NdTeF (P4/nmm): theory against experiment

Lattice constant c. Calculations give 7.486 Å with DFT (PBEsol). Measurements give 7.345 Å (PbFCl type).

Lattice constant a. Calculations give 4.147 Å with DFT (PBEsol). Experiment gives 4.487 Å (PbFCl type).